orthorhombic Hf$_2$TiVO$_8$ (Pmmm), neutral v$_{\mathrm{Hf}}$ defect (site 2 of 2), 36 atoms per supercell
functional: r²SCAN
calculated widest DOS gap near the Fermi level E$_F$: 0.790 eV
calculated highest occupied to lowest unoccupied eigenvalue gap: 0.790 eV

AlAsSe3 (C2/m), Te substituting for Se (next to 2 Al and 1 As), 1 in 18
functional: HSE06+D3(BJ)
calculated widest DOS gap near the Fermi level E$_F$: 1.275 eV
calculated highest occupied to lowest unoccupied eigenvalue gap: 1.275 eV